At the HSE06 hybrid DFT level, Va_N–Al_B in h-boron nitride (at the measured lattice, charge 0, spin 1/2, about C2 symmetry, nucleus: B with 2 N at 1.43 Å, with the most spin, mean of 2 alike) (remark: in a test radical the isotropic part was over 25% off the all-electron value) shows an isotropic ¹¹B hyperfine coupling constant of 251 MHz and a ¹¹B anisotropic hyperfine constant b (A∥ = a + 2b) of 21.0 MHz.